{"formula": "Rh2PdZn3", "sg": "P4/mmm, no. 123", "case": "at 12 GPa", "xc": "r2SCAN+D3(BJ)-ATM", "density of electronic states g(E) within roughly 0.2 eV on either side of the Fermi level [states/eV per atom]": 0.335}
{"formula": "NbZr3CN3", "sg": "Pmm2, no. 25", "xc": "HSE03", "remark": "doubtful: the k-mesh, or the interpolation on it, may be too coarse", "density of electronic states g(E) within roughly 0.2 eV on either side of the Fermi level [states/eV per atom]": 0.265}